First-principles data

| compound | space group | method | alloy formation enthalpy from the P-6m2 parent compounds ZrS and ZrSe [meV atom⁻¹] |
|---|---|---|---|
| Zr$_{3}$Se$_{2}$S | #155 | OFR2 | 18.39 |